Calculated properties

Within LAK on r2SCAN geometries, an In atom (neighbours O at 2.05, 2.11, 2.15, 2.19 and 2.20 Å; nearest metal Ga at 2.81 Å; 2.18 Å from the defect) at an O vacancy (charge +1; the missing O was bonded to 1 In and 2 Ga; nearest metals Ga at 1.7 Å, In at 2.2 Å, Ga at 2.7 Å, In at 3.4 Å and Ga at 3.4 Å) in amorphous multicomponent oxide with In, Ga and Zn cations in a mole ratio of 1:4:1 (remark: not checked against measurements; a learned potential made the glass; the isotropic part lacks core polarization; this form is never the stable one in HSE06) is found to have a Fermi contact term for ¹¹⁵In of 545 MHz, a ¹¹⁵In HFCC (smallest-magnitude principal component) of 518 MHz, a ¹¹⁵In hyperfine interaction along the principal axis of second-strongest coupling of 523 MHz and a ¹¹⁵In hyperfine interaction along the principal axis of strongest coupling of 595 MHz.

an isolated pair of neutral Pd and Au atoms (lowest electronic state found, spin-unrestricted) was studied in scalar-relativistic Hartree-Fock (remark: unlike r2SCAN's), where its net unpaired electron count at an internuclear distance of 0.45 Å equals 3 and its net unpaired electron count at an internuclear distance of 1.3 Å equals 3.